1. Ge_Ga substitutional defect at the TiN(111)/GaN(10-10) heterointerface, 0.76×10¹⁴ per cm²: r2SCAN (remark: a nearly equal site gives another shift; an idealized interface; this method failed its lab check on Si and Ge) dopant-induced shift of the electron Schottky barrier -0.07 eV
2. substitutional In on the Si site at the WSi2(110)/Si(111) interface, 1.95×10¹⁴ per cm²: HSE06 (remark: an idealized interface; the same calculation in r2SCAN failed its lab check) dopant-induced shift of the electron Schottky barrier 0.20 eV
3. substitutional As on the Si site at the ZrSi2(010)/Si(001) interface, 1.69×10¹⁴ per cm²: r2SCAN (remark: an idealized interface; this method failed its lab check) dopant-induced shift of the electron Schottky barrier -0.05 eV
4. P in place of Si at the interface of C54-TiSi2(010) on Si(001), 0.67×10¹⁴ per cm²: r2SCAN (remark: a nearly equal site gives another shift; an idealized interface; this method failed its lab check) dopant-induced shift of the electron Schottky barrier 0.00 eV